Relaxed structures from a DFT study of Cr on Pt's site at the 1/2⟨110⟩ 60° dislocation in Pt (Fm-3m)

They can include metastable forms and reference structures, such as a clean host or a free molecule. Learned potentials proposed many of the starting structures, and made any amorphous part.

The defect in the dipole's cell (CrPt629, net moment 1.7 μB), relaxed in PBEsol with the first 432 atoms held:
630
Lattice="42.2779 0 -0.6929 1.1936 27.1104 0.6847 0 0 8.3149" pbc="T T T"
Pt 24.826 0.915 -0.37
Pt 29.762 0.766 -0.285
Pt 19.886 1.14 -0.294
Pt 26.504 3.087 -0.287
Pt 14.929 1.365 -0.198
Pt 28.166 5.28 -0.194
Pt 23.306 5.441 -0.23
Pt 25.012 7.633 -0.173
Pt 31.406 2.979 -0.138
Pt 41.211 3.319 -0.053
Pt 34.724 0.798 -0.013
Pt 39.685 1.034 0.012
Pt 36.293 3.096 -0.031
Pt 23.578 12.271 -0.046
Pt 20.491 14.74 0.061
Pt 22.11 16.962 0.119
Pt 6.497 8.136 0.16
Pt 23.827 19.183 0.162
Pt 19.104 19.406 0.208
Pt 25.807 21.382 0.175
Pt 20.867 21.591 0.25
Pt 27.601 23.53 0.167
Pt 29.29 25.69 0.233
Pt 3.283 10.302 0.276
Pt 22.611 23.738 0.27
Pt 24.325 25.874 0.278
Pt 1.832 7.935 0.397
Pt 19.376 26.111 0.375
Pt 3.902 3.552 0.641
Pt 0.425 5.613 0.55
Pt 34.325 25.638 0.584
Pt 2.385 1.282 0.67
Pt 5.384 5.79 0.67
Pt 7.409 1.505 0.841
Pt 42.799 23.824 0.782
Pt 39.347 25.862 0.753
Pt 27.291 0.828 1.023
Pt 22.359 1.022 1.047
Pt 17.409 1.259 1.143
Pt 24.053 3.176 1.091
Pt 12.444 1.446 1.191
Pt 28.954 3.017 1.151
Pt 19.124 3.394 1.151
Pt 9.064 3.68 1.159
Pt 25.738 5.352 1.16
Pt 20.866 5.542 1.173
Pt 15.929 5.752 1.247
Pt 22.625 7.728 1.214
Pt 32.248 0.738 1.261
Pt 33.849 3.011 1.324
Pt 14.135 3.605 1.255
Pt 10.762 5.854 1.346
Pt 17.899 7.949 1.26
Pt 13.284 8.148 1.343
Pt 24.306 9.941 1.27
Pt 19.616 10.17 1.302
Pt 37.2 0.908 1.405
Pt 42.171 1.156 1.377
Pt 38.747 3.204 1.353
Pt 8.763 8.133 1.436
Pt 14.958 10.408 1.369
Pt 21.236 12.392 1.36
Pt 16.558 12.638 1.411
Pt 22.828 14.614 1.423
Pt 2.049 26.11 1.411
Pt 7.009 26.345 1.436
Pt 10.299 10.499 1.458
Pt 11.866 12.784 1.473
Pt 18.149 14.861 1.467
Pt 13.451 15.044 1.499
Pt 8.742 15.061 1.545
Pt 19.773 17.083 1.526
Pt 15.062 17.283 1.539
Pt 10.327 17.362 1.539
Pt 7.154 19.589 1.536
Pt 3.893 21.74 1.505
Pt 8.726 21.892 1.52
Pt 5.439 24.047 1.453
Pt 5.625 10.413 1.583
Pt 7.17 12.741 1.56
Pt 4.032 14.919 1.631
Pt 5.595 17.263 1.58
Pt 21.477 19.298 1.577
Pt 2.381 19.417 1.591
Pt 16.719 19.502 1.596
Pt 11.931 19.631 1.558
Pt 23.322 21.483 1.603
Pt 13.566 21.857 1.617
Pt 25.098 23.625 1.606
Pt 10.327 24.161 1.561
Pt 26.805 25.769 1.621
Pt 4.186 8.041 1.68
Pt 18.426 21.693 1.653
Pt 20.14 23.853 1.695
Pt 15.229 24.049 1.711
Pt 31.791 25.648 1.723
Pt 21.849 25.993 1.715
Pt 11.971 26.372 1.709
Pt 16.908 26.219 1.792
Pt 2.878 5.714 1.933
Pt 1.406 3.435 2.005
Pt 4.893 1.414 2.082
Pt 36.84 25.73 2.113
Pt 41.839 25.987 2.124
Pt 6.46 3.672 2.175
Pt 24.826 0.915 2.402
Pt 29.762 0.766 2.487
Pt 19.886 1.14 2.478
Pt 9.943 1.492 2.474
Pt 26.504 3.087 2.484
Pt 21.594 3.28 2.498
Pt 23.306 5.441 2.541
Pt 14.929 1.365 2.573
Pt 31.406 2.979 2.634
Pt 16.637 3.508 2.587
Pt 28.166 5.28 2.577
Pt 18.411 5.65 2.59
Pt 8.079 5.824 2.644
Pt 25.012 7.633 2.599
Pt 20.252 7.835 2.617
Pt 36.293 3.096 2.741
Pt 41.211 3.319 2.719
Pt 11.615 3.668 2.662
Pt 13.394 5.828 2.683
Pt 15.576 8.061 2.684
Pt 21.955 10.049 2.667
Pt 17.285 10.295 2.717
Pt 23.578 12.271 2.726
Pt 34.724 0.798 2.759
Pt 39.685 1.034 2.783
Pt 11.017 8.177 2.773
Pt 12.629 10.482 2.798
Pt 18.898 12.518 2.77
Pt 14.214 12.732 2.826
Pt 20.491 14.74 2.833
Pt 2.986 23.939 2.84
Pt 4.534 26.236 2.789
Pt 6.497 8.136 2.932
Pt 7.97 10.47 2.898
Pt 9.519 12.784 2.899
Pt 15.803 14.967 2.87
Pt 11.096 15.078 2.904
Pt 22.11 16.962 2.891
Pt 17.423 17.193 2.923
Pt 7.96 17.331 2.938
Pt 12.695 17.344 2.923
Pt 23.827 19.183 2.934
Pt 4.767 19.512 2.939
Pt 9.541 19.634 2.925
Pt 25.807 21.382 2.947
Pt 1.466 21.637 2.916
Pt 6.312 21.83 2.886
Pt 11.142 21.902 2.95
Pt 27.601 23.53 2.939
Pt 7.883 24.131 2.87
Pt 9.486 26.403 2.935
Pt 3.283 10.302 3.048
Pt 4.817 12.664 3.001
Pt 6.387 15.004 2.968
Pt 3.231 17.173 3.01
Pt 19.104 19.406 2.98
Pt 14.325 19.58 2.967
Pt 20.867 21.591 3.021
Pt 15.994 21.783 3.035
Pt 22.611 23.738 3.042
Pt 12.779 24.121 3.044
Pt 29.29 25.69 3.004
Pt 24.325 25.874 3.05
Pt 17.681 23.958 3.103
Pt 19.376 26.111 3.147
Pt 1.832 7.935 3.169
Pt 14.443 26.308 3.173
Pt 0.425 5.613 3.322
Pt 2.385 1.282 3.441
Pt 3.902 3.552 3.412
Pt 5.385 5.79 3.442
Pt 34.325 25.638 3.356
Pt 39.347 25.862 3.524
Pt 7.409 1.505 3.613
Pt 42.799 23.824 3.553
Pt 27.291 0.828 3.794
Pt 22.359 1.022 3.818
Pt 17.409 1.259 3.915
Pt 28.954 3.017 3.923
Pt 24.053 3.176 3.863
Pt 19.124 3.394 3.923
Pt 9.064 3.68 3.931
Pt 25.738 5.352 3.931
Pt 20.866 5.543 3.944
Pt 32.248 0.738 4.032
Pt 12.444 1.446 3.963
Pt 14.135 3.605 4.027
Pt 15.929 5.752 4.018
Pt 22.625 7.728 3.986
Pt 17.9 7.949 4.032
Pt 24.306 9.941 4.042
Pt 42.171 1.156 4.149
Pt 33.849 3.011 4.096
Pt 38.747 3.204 4.125
Pt 10.763 5.854 4.118
Pt 13.284 8.148 4.114
Pt 19.616 10.17 4.074
Pt 14.958 10.408 4.14
Pt 21.236 12.392 4.132
Pt 37.2 0.908 4.177
Pt 8.763 8.133 4.208
Pt 10.299 10.499 4.23
Pt 16.558 12.638 4.183
Pt 11.866 12.784 4.245
Pt 22.828 14.614 4.195
Pt 18.149 14.861 4.239
Pt 5.439 24.047 4.225
Pt 2.049 26.11 4.182
Pt 7.009 26.345 4.208
Pt 7.17 12.741 4.331
Pt 13.451 15.044 4.271
Pt 8.742 15.061 4.316
Pt 19.773 17.083 4.298
Pt 15.062 17.283 4.311
Pt 10.327 17.362 4.311
Pt 21.477 19.298 4.349
Pt 7.153 19.589 4.308
Pt 11.931 19.631 4.33
Pt 3.893 21.74 4.277
Pt 8.726 21.892 4.292
Pt 10.327 24.161 4.332
Pt 5.625 10.413 4.355
Pt 4.032 14.919 4.403
Pt 5.595 17.263 4.352
Pt 2.381 19.417 4.362
Pt 16.719 19.502 4.367
Pt 23.322 21.483 4.375
Pt 18.426 21.693 4.425
Pt 13.566 21.857 4.389
Pt 25.097 23.625 4.377
Pt 26.805 25.769 4.392
Pt 4.186 8.041 4.452
Pt 20.14 23.853 4.467
Pt 15.229 24.049 4.482
Pt 31.791 25.648 4.495
Pt 21.849 25.992 4.487
Pt 11.971 26.372 4.48
Pt 16.908 26.219 4.564
Pt 2.878 5.714 4.705
Pt 1.406 3.435 4.777
Pt 4.894 1.414 4.854
Pt 6.46 3.672 4.947
Pt 36.84 25.729 4.884
Pt 41.839 25.987 4.895
Pt 24.826 0.915 5.174
Pt 19.886 1.14 5.25
Pt 9.943 1.492 5.246
Pt 29.762 0.766 5.259
Pt 14.929 1.365 5.345
Pt 26.504 3.087 5.256
Pt 21.594 3.28 5.27
Pt 28.166 5.28 5.349
Pt 23.306 5.441 5.313
Pt 31.406 2.979 5.406
Pt 16.638 3.508 5.359
Pt 11.615 3.668 5.433
Pt 18.412 5.65 5.362
Pt 8.079 5.824 5.416
Pt 25.012 7.633 5.37
Pt 20.252 7.835 5.389
Pt 21.955 10.049 5.439
Pt 34.724 0.798 5.53
Pt 36.293 3.096 5.513
Pt 41.211 3.319 5.491
Pt 13.394 5.828 5.455
Pt 15.576 8.061 5.456
Pt 11.017 8.177 5.545
Pt 17.285 10.295 5.489
Pt 23.578 12.271 5.498
Pt 18.898 12.518 5.542
Pt 39.685 1.034 5.555
Pt 12.629 10.482 5.569
Pt 14.214 12.732 5.597
Pt 20.491 14.74 5.604
Pt 15.803 14.967 5.641
Pt 2.986 23.939 5.612
Pt 7.883 24.131 5.642
Pt 4.534 26.236 5.56
Pt 6.497 8.136 5.703
Pt 7.97 10.47 5.67
Pt 9.519 12.784 5.67
Pt 6.387 15.004 5.739
Pt 11.096 15.078 5.675
Pt 22.11 16.962 5.663
Pt 17.423 17.193 5.695
Pt 7.96 17.331 5.71
Pt 12.695 17.344 5.695
Pt 23.827 19.183 5.705
Pt 4.767 19.512 5.711
Pt 9.541 19.634 5.697
Pt 14.325 19.58 5.739
Pt 25.806 21.382 5.718
Pt 1.465 21.637 5.688
Pt 6.312 21.83 5.658
Pt 11.142 21.902 5.722
Pt 27.6 23.529 5.711
Pt 9.486 26.403 5.706
Pt 3.283 10.302 5.819
Pt 4.817 12.664 5.772
Pt 3.231 17.173 5.782
Pt 19.104 19.406 5.751
Pt 20.867 21.591 5.793
Pt 15.994 21.783 5.807
Pt 22.61 23.738 5.813
Pt 12.779 24.121 5.815
Pt 29.29 25.69 5.776
Pt 24.325 25.874 5.822
Pt 1.832 7.935 5.94
Pt 17.68 23.958 5.875
Pt 19.376 26.111 5.919
Pt 14.443 26.308 5.944
Pt 0.425 5.613 6.093
Pt 34.325 25.638 6.127
Pt 2.385 1.282 6.213
Pt 3.902 3.552 6.184
Pt 5.385 5.79 6.213
Pt 42.799 23.824 6.325
Pt 39.347 25.862 6.296
Pt 7.409 1.505 6.384
Pt 27.291 0.828 6.566
Pt 22.359 1.022 6.59
Pt 24.053 3.176 6.634
Pt 17.409 1.259 6.687
Pt 12.444 1.446 6.735
Pt 28.954 3.017 6.695
Pt 19.124 3.394 6.695
Pt 9.064 3.68 6.702
Pt 25.738 5.352 6.703
Pt 20.866 5.543 6.716
Pt 32.248 0.738 6.804
Pt 14.135 3.605 6.798
Pt 15.929 5.752 6.79
Pt 22.625 7.728 6.758
Pt 17.9 7.949 6.803
Pt 24.306 9.941 6.814
Pt 19.616 10.17 6.846
Pt 37.2 0.908 6.948
Pt 42.171 1.156 6.921
Pt 33.849 3.011 6.867
Pt 38.747 3.204 6.897
Pt 10.762 5.854 6.889
Pt 13.284 8.148 6.886
Pt 14.958 10.408 6.912
Pt 21.236 12.392 6.904
Pt 8.763 8.133 6.98
Pt 10.299 10.499 7.002
Pt 16.558 12.638 6.954
Pt 11.866 12.784 7.017
Pt 22.828 14.614 6.966
Pt 18.149 14.861 7.011
Pt 13.451 15.044 7.042
Pt 3.893 21.74 7.048
Pt 5.439 24.047 6.996
Pt 2.049 26.11 6.954
Pt 7.009 26.345 6.979
Pt 5.625 10.413 7.126
Pt 7.17 12.741 7.103
Pt 8.742 15.061 7.088
Pt 19.773 17.083 7.07
Pt 5.595 17.263 7.123
Pt 15.062 17.283 7.083
Pt 10.327 17.362 7.083
Pt 21.477 19.298 7.12
Pt 2.381 19.417 7.134
Pt 16.719 19.502 7.139
Pt 7.153 19.589 7.08
Pt 11.931 19.631 7.101
Pt 23.322 21.483 7.147
Pt 8.726 21.892 7.063
Pt 25.097 23.625 7.149
Pt 10.327 24.161 7.104
Pt 4.186 8.041 7.224
Pt 4.032 14.919 7.174
Pt 18.426 21.693 7.196
Pt 13.566 21.857 7.16
Pt 20.14 23.853 7.239
Pt 26.805 25.769 7.164
Pt 15.229 24.049 7.254
Pt 31.791 25.648 7.266
Pt 21.849 25.992 7.259
Pt 16.908 26.219 7.336
Pt 11.971 26.372 7.252
Pt 1.406 3.435 7.549
Pt 2.878 5.714 7.477
Pt 4.893 1.414 7.625
Pt 6.46 3.672 7.718
Pt 36.84 25.729 7.656
Pt 41.839 25.987 7.667
Pt 9.943 1.492 8.018
Pt 21.594 3.28 8.042
Pt 16.637 3.508 8.131
Pt 18.411 5.65 8.134
Pt 11.615 3.668 8.205
Pt 8.079 5.824 8.187
Pt 13.393 5.828 8.227
Pt 20.252 7.835 8.16
Pt 15.576 8.061 8.227
Pt 21.955 10.049 8.211
Pt 11.017 8.177 8.317
Pt 17.285 10.295 8.261
Pt 12.629 10.482 8.341
Pt 18.898 12.518 8.314
Pt 4.533 26.236 8.332
Pt 7.97 10.47 8.442
Pt 14.214 12.732 8.369
Pt 9.519 12.784 8.442
Pt 15.803 14.967 8.413
Pt 11.096 15.078 8.447
Pt 6.312 21.83 8.429
Pt 2.986 23.939 8.384
Pt 7.883 24.131 8.414
Pt 4.817 12.664 8.544
Pt 6.387 15.004 8.511
Pt 17.423 17.193 8.467
Pt 7.96 17.331 8.482
Pt 12.695 17.344 8.467
Pt 4.767 19.512 8.483
Pt 9.541 19.634 8.468
Pt 14.325 19.58 8.511
Pt 1.465 21.637 8.46
Pt 11.142 21.902 8.493
Pt 9.485 26.403 8.478
Pt 3.231 17.173 8.554
Pt 15.994 21.783 8.578
Pt 17.68 23.958 8.647
Pt 12.779 24.121 8.587
Pt 14.443 26.308 8.716
Pt 40.858 10.075 -0.264
Pt 42.398 12.442 -0.335
Pt 39.243 14.58 -0.257
Pt 39.348 7.726 -0.17
Pt 36.133 9.902 -0.16
Pt 37.701 12.221 -0.21
Pt 33.007 5.254 -0.098
Pt 37.837 5.405 -0.083
Pt 29.799 7.506 -0.135
Pt 34.577 7.568 -0.116
Pt 31.406 9.784 -0.118
Pt 26.67 9.854 -0.117
Pt 28.286 12.096 -0.078
Pt 33.009 12.124 -0.126
Pt 29.876 14.358 -0.056
Cr 34.552 14.409 -0.138
Pt 25.17 14.495 0.01
Pt 31.427 16.642 -0.042
Pt 32.964 18.984 -0.022
Pt 26.77 16.725 0.05
Pt 28.442 18.986 0.077
Pt 30.986 21.283 0.075
Pt 32.675 23.46 0.271
Pt 36.343 21.344 0.758
Pt 37.827 23.589 0.783
Pt 41.306 21.53 0.872
Pt 39.894 19.205 1.022
Pt 40.049 12.33 1.118
Pt 41.602 14.701 1.06
Pt 38.431 16.833 1.142
Pt 30.592 5.237 1.245
Pt 27.405 7.558 1.227
Pt 41.733 7.83 1.162
Pt 38.497 9.971 1.184
Pt 35.334 12.185 1.205
Pt 36.866 14.472 1.172
Pt 35.419 5.317 1.306
Pt 40.266 5.507 1.277
Pt 32.193 7.514 1.267
Pt 36.962 7.637 1.252
Pt 29.038 9.796 1.27
Pt 33.773 9.835 1.251
Pt 30.643 12.069 1.286
Pt 25.928 12.168 1.323
Pt 32.244 14.358 1.266
Pt 33.77 16.632 1.269
Pt 35.23 18.988 1.255
Pt 27.517 14.403 1.365
Pt 29.1 16.653 1.393
Pt 30.708 18.96 1.418
Pt 24.441 16.838 1.474
Pt 26.15 19.072 1.508
Pt 28.347 21.308 1.508
Pt 30.123 23.47 1.533
Pt 33.654 21.309 1.562
Pt 0.935 10.185 1.742
Pt 2.467 12.557 1.678
Pt 0.865 17.069 1.683
Pt 35.273 23.469 2.022
Pt 40.325 23.708 2.188
Pt 42.272 19.313 2.337
Pt 38.853 21.427 2.26
Pt 42.398 12.443 2.437
Pt 40.786 16.956 2.447
Pt 40.858 10.075 2.509
Pt 39.253 14.585 2.516
Pt 37.541 19.101 2.507
Pt 29.801 7.509 2.635
Pt 39.348 7.726 2.602
Pt 36.134 9.886 2.613
Pt 32.988 12.083 2.648
Pt 37.688 12.232 2.56
Pt 34.559 14.401 2.592
Pt 36.103 16.729 2.61
Pt 33.007 5.253 2.673
Pt 37.838 5.402 2.687
Pt 34.579 7.561 2.654
Pt 31.405 9.781 2.653
Pt 26.669 9.853 2.654
Pt 28.281 12.095 2.693
Pt 29.865 14.353 2.718
Pt 31.438 16.631 2.724
Pt 25.167 14.496 2.78
Pt 26.769 16.726 2.822
Pt 28.441 18.987 2.849
Pt 32.96 18.999 2.753
Pt 30.981 21.284 2.847
Pt 32.674 23.46 3.042
Pt 1.679 14.815 3.074
Pt 36.35 21.35 3.529
Pt 41.306 21.53 3.643
Pt 37.832 23.591 3.553
Pt 41.615 14.703 3.832
Pt 39.896 19.207 3.794
Pt 41.733 7.829 3.933
Pt 40.046 12.331 3.887
Pt 38.444 16.84 3.915
Pt 30.591 5.238 4.016
Pt 40.265 5.506 4.048
Pt 32.192 7.509 4.04
Pt 27.406 7.557 3.999
Pt 36.965 7.623 4.025
Pt 29.036 9.795 4.042
Pt 33.772 9.814 4.025
Pt 38.495 9.972 3.954
Pt 35.335 12.152 3.998
Pt 36.895 14.483 3.968
Pt 35.226 19.006 4.028
Pt 35.418 5.313 4.079
Pt 30.632 12.063 4.06
Pt 25.925 12.166 4.095
Pt 27.506 14.404 4.138
Pt 32.222 14.352 4.059
Pt 33.765 16.661 4.059
Pt 29.103 16.651 4.163
Pt 24.441 16.837 4.246
Pt 30.705 18.957 4.188
Pt 26.15 19.072 4.28
Pt 28.347 21.308 4.28
Pt 33.667 21.32 4.335
Pt 30.122 23.47 4.305
Pt 0.936 10.185 4.514
Pt 2.467 12.558 4.45
Pt 0.868 17.071 4.455
Pt 35.28 23.472 4.795
Pt 38.851 21.426 5.034
Pt 40.325 23.707 4.96
Pt 42.272 19.313 5.11
Pt 42.397 12.442 5.208
Pt 40.788 16.955 5.221
Pt 40.858 10.074 5.278
Pt 37.688 12.232 5.338
Pt 39.255 14.585 5.283
Pt 37.54 19.098 5.279
Pt 33.006 5.253 5.446
Pt 29.801 7.509 5.408
Pt 34.578 7.56 5.428
Pt 39.348 7.726 5.374
Pt 31.405 9.781 5.426
Pt 26.669 9.854 5.427
Pt 36.134 9.886 5.381
Pt 32.987 12.084 5.416
Pt 34.552 14.405 5.442
Pt 36.103 16.728 5.377
Pt 37.838 5.402 5.461
Pt 28.282 12.096 5.466
Pt 29.867 14.355 5.486
Pt 31.439 16.633 5.503
Pt 32.958 19.006 5.521
Pt 25.168 14.496 5.555
Pt 26.77 16.726 5.594
Pt 28.441 18.987 5.619
Pt 30.985 21.285 5.616
Pt 1.68 14.815 5.848
Pt 32.676 23.459 5.815
Pt 36.343 21.34 6.304
Pt 37.828 23.588 6.326
Pt 41.306 21.529 6.414
Pt 41.603 14.701 6.605
Pt 39.894 19.204 6.567
Pt 41.733 7.83 6.705
Pt 38.498 9.971 6.723
Pt 40.048 12.33 6.657
Pt 38.433 16.832 6.69
Pt 30.591 5.238 6.788
Pt 40.266 5.507 6.82
Pt 32.192 7.514 6.812
Pt 27.405 7.557 6.77
Pt 36.962 7.637 6.797
Pt 29.038 9.796 6.814
Pt 33.773 9.833 6.799
Pt 30.645 12.07 6.833
Pt 35.331 12.184 6.788
Pt 36.872 14.474 6.761
Pt 33.769 16.628 6.847
Pt 35.228 18.979 6.799
Pt 35.418 5.317 6.851
Pt 25.928 12.168 6.867
Pt 27.518 14.404 6.91
Pt 32.249 14.36 6.855
Pt 29.1 16.654 6.933
Pt 24.441 16.838 7.018
Pt 30.707 18.962 6.959
Pt 26.15 19.072 7.051
Pt 28.348 21.308 7.052
Pt 33.657 21.306 7.106
Pt 30.123 23.469 7.077
Pt 2.467 12.557 7.222
Pt 0.866 17.069 7.227
Pt 0.936 10.184 7.286
Pt 35.274 23.467 7.566
Pt 40.325 23.708 7.731
Pt 38.855 21.431 7.804
Pt 42.271 19.313 7.881
Pt 40.783 16.954 7.992
Pt 37.541 19.1 8.051
Pt 36.085 16.689 8.152
Pt 1.677 14.815 8.619
